Calculated properties

reaction Ru(MeCp)2(g) + 10/3 HCHO(g) → Ru(s) + 6 C2H2(g) + 10/3 CO(g) + 13/3 H2(g) | r2SCAN+rVV10//rev-vdW-DF2 (remark: this method missed its lab check, putting depositions too far uphill) | reaction energy without zero-point or thermal corrections 16.55 eV | reaction free energy ΔG(T = 200 °C, pi = 1 bar for each gas) 8.52 eV | reaction free energy ΔG(T = 300 °C, pi = 1 bar for each gas) 7.12 eV | reaction free energy ΔG(T = 400 °C, pi = 1 bar for each gas) 5.71 eV
reaction Mo(CH2CHCH2)Cp(CO)2(g) + 14/3 O3(g) → Mo(s) + 6 CO2(g) + 4 CO(g) + 5 H2(g) | optB88-vdW//rev-vdW-DF2 (remark: this method missed its lab check, putting depositions too far uphill) | reaction energy without zero-point or thermal corrections -30.22 eV | reaction free energy ΔG(T = 200 °C, pi = 1 bar for each gas) -37.07 eV | reaction free energy ΔG(T = 300 °C, pi = 1 bar for each gas) -38.31 eV | reaction free energy ΔG(T = 400 °C, pi = 1 bar for each gas) -39.56 eV
reaction Ir(MeCp)(cod)(g) + 75/2 O3(g) → Ir(s) + 14 CO2(g) + 75/2 O2(g) + 19/2 H2O(g), cod: 1,5-cyclooctadiene | RPBE//rev-vdW-DF2 (remark: this method missed its lab check, putting depositions too far uphill) | reaction energy without zero-point or thermal corrections -132.62 eV | reaction free energy ΔG(T = 200 °C, pi = 1 bar for each gas) -147.82 eV | reaction free energy ΔG(T = 300 °C, pi = 1 bar for each gas) -151.12 eV | reaction free energy ΔG(T = 400 °C, pi = 1 bar for each gas) -154.34 eV
reaction Rh(acac)(CO)2(g) + 3 N2H4(g) → Rh(s) + 4 CO(g) + 7/2 H2(g) + 3 N2(g) + 3 CH4(g), acac: acetylacetonate | optB88-vdW//rev-vdW-DF2 (remark: this method missed its lab check, putting depositions too far uphill) | reaction energy without zero-point or thermal corrections 0.17 eV | reaction free energy ΔG(T = 200 °C, pi = 1 bar for each gas) -7.45 eV | reaction free energy ΔG(T = 300 °C, pi = 1 bar for each gas) -8.74 eV | reaction free energy ΔG(T = 400 °C, pi = 1 bar for each gas) -10.03 eV
net deposition reaction MoF₅ (g) + 13⁄12 Si₃H₈ (g) -> MoSi₂ (s) + 5⁄4 SiF₄ (g) + 13⁄3 H₂ (g) | optB88-vdW//rev-vdW-DF2 (remark: this method missed its lab check, putting depositions too far uphill) | reaction energy without zero-point or thermal corrections -7.25 eV | reaction free energy ΔG(T = 200 °C, pi = 1 bar for each gas) -8.65 eV | reaction free energy ΔG(T = 300 °C, pi = 1 bar for each gas) -8.91 eV | reaction free energy ΔG(T = 400 °C, pi = 1 bar for each gas) -9.18 eV